Calculated properties

hexagonal Ga₂Ni₄YLa (P6̄m2), Zn_Ni center (next to 3 Ga, 1 La, 3 Ni and 3 Y), 1 of 16 replaced
functional: r2SCAN+rVV10
density of states within about 0.4 eV of the Fermi energy: 0.605 states/eV per atom

monoclinic PdMnO₄ (C2/m), Pd_Mn[0] center, simulation box of 36 atoms
functional: r2SCAN+rVV10
remark: not the ground state
total spin moment ms of the cell: 15 Bohr magnetons
maximum atom-resolved spin moment: 2.702 Bohr magnetons

Sc2As (P4/nmm), (001) surface, 14.8 Å film
functional: vdW-DF-cx
WF: 2.80 eV

monoclinic Sn₂Pb₅Se₇ (C2/m), P_Se center (site 4 of 4), 1 of 14 replaced
functional: r2SCAN+rVV10+SOC
remark: doubtful: it includes the strain energy of another functional's geometry
substitution energy: 1.58 eV